First-principles data

r²SCAN gives LaCu₃Al₂ (space group Cmcm, orthorhombic) an imaginary dielectric function ε2 (interband only) at 3 eV of 12 and an imaginary dielectric function ε2 (interband only) at 5 eV of 7.4.
r²SCAN predicts that W₂Cr (space group Cmcm, orthorhombic) has an imaginary dielectric function ε2 (interband only) at 3 eV of 22 and an imaginary dielectric function ε2 (interband only) at 5 eV of 22.